## O vacancy binding two H atoms in amorphous In-Ga-Zn-O (In:Ga:Zn = 1:1:4)
HSE06 results
remark: a learned potential made the glass; not checked against measurements
site-to-site variation (standard deviation) of the reaction energy per H, vacancy (q = 0) filled from H2 gas to give the filled vacancy (q = 0), Fermi level at CBM: 0.21 eV
site-to-site variation (standard deviation) of the reaction energy per H, vacancy (q = +2) filled from H2 gas to give the filled vacancy (q = 0), Fermi level at CBM: 0.19 eV